Calculated properties

tetragonal FePt4Au (P4/mmm)
functional: DFT (r2SCAN)
EFG Vzz (Au): -1.70 ×10²¹ V/m²
ηQ(Au): 0.00
magnitude of the Au quadrupole coupling constant: 22.5 MHz
position of the highest-frequency peak in the gold NQR spectrum: 11.3 MHz

tetragonal La9YMg2 (P4/mmm)
functional: DFT (r2SCAN)
EFG Vzz (Y): 0.60 ×10²¹ V/m²
ηQ(Y): 0.00
EFG Vzz (Mg): 0.20 ×10²¹ V/m²
magnitude of the Mg quadrupole coupling constant: 0.948 MHz
position of the highest-frequency peak in the magnesium NQR spectrum: 0.284 MHz

tetragonal LaPtAuSi2 (P4/nmm)
functional: DFT (r2SCAN)
EFG Vzz (Au): -16.2 ×10²¹ V/m²
ηQ(Au): 0.00
magnitude of the Au quadrupole coupling constant: 214 MHz
position of the highest-frequency peak in the gold NQR spectrum: 107 MHz

tetragonal ScRuIrSi2 (I-4m2)
functional: DFT (r2SCAN)
EFG Vzz (Ru): 2.93 ×10²¹ V/m²

ScAgAu2Zn2 (P-3m1)
functional: DFT (r2SCAN)
EFG Vzz (Au): 19.0 ×10²¹ V/m²
ηQ(Au): 0.00
magnitude of the Au quadrupole coupling constant: 251 MHz
position of the highest-frequency peak in the gold NQR spectrum: 125 MHz

HgSn3SbP (P21/m)
functional: r2SCAN+rVV10
EFG Vzz (Hg): -4.08 ×10²¹ V/m²
ηQ(Hg): 0.45
magnitude of the Hg quadrupole coupling constant: 38.2 MHz
position of the highest-frequency peak in the mercury NQR spectrum: 19.7 MHz
ηQ(Sb): 0.11

trigonal Rb3LiHg2F9 (P-3m1)
functional: DFT (r2SCAN)
EFG Vzz (Hg): 2.20 ×10²¹ V/m²
ηQ(Hg): 0.00
magnitude of the Hg quadrupole coupling constant: 20.6 MHz
position of the highest-frequency peak in the mercury NQR spectrum: 10.3 MHz

tetragonal FeNiPt2 (I4/mmm)
functional: DFT (r2SCAN)
EFG Vzz (Pt): 6.96 ×10²¹ V/m²
ηQ(Pt): 0.00

Na6HgO4 (P63mc)
functional: DFT (r2SCAN)
EFG Vzz (Hg): -11.1 ×10²¹ V/m²
ηQ(Hg): 0.00
magnitude of the Hg quadrupole coupling constant: 104 MHz
position of the highest-frequency peak in the mercury NQR spectrum: 52.2 MHz

tetragonal NiPt5Sb (P4/mmm)
functional: DFT (r2SCAN)
EFG Vzz (Ni): -3.68 ×10²¹ V/m²
ηQ(Ni): 0.47
magnitude of the Ni quadrupole coupling constant: 14.4 MHz
position of the highest-frequency peak in the nickel NQR spectrum: 7.47 MHz

monoclinic SrAuF6 (C2/m)
functional: DFT (r2SCAN)
EFG Vzz (Au): 21.2 ×10²¹ V/m²
ηQ(Au): 0.43

C17H11AuClN5Pt (Cmc21)
functional: r2SCAN+rVV10
EFG Vzz (Au): -62.0 ×10²¹ V/m²
ηQ(Au): 0.19
magnitude of the Au quadrupole coupling constant: 821 MHz
position of the highest-frequency peak in the gold NQR spectrum: 413 MHz

Sc2Pt2Al (C2/c)
functional: DFT (r2SCAN)
EFG Vzz (Pt): 29.8 ×10²¹ V/m²
ηQ(Pt): 0.66

orthorhombic BaPtIn4 (Pmma)
functional: DFT (r2SCAN)
EFG Vzz (Pt): 4.66 ×10²¹ V/m²
ηQ(Pt): 0.78

hexagonal ScAu2Zn3 (P6/mmm)
functional: DFT (r2SCAN)
EFG Vzz (Au): -5.00 ×10²¹ V/m²
ηQ(Au): 0.00

tetragonal AuGa2Te4 (P-42m)
functional: r2SCAN+rVV10
EFG Vzz (Au): -8.13 ×10²¹ V/m²
ηQ(Au): 0.00
magnitude of the Au quadrupole coupling constant: 108 MHz
position of the highest-frequency peak in the gold NQR spectrum: 53.8 MHz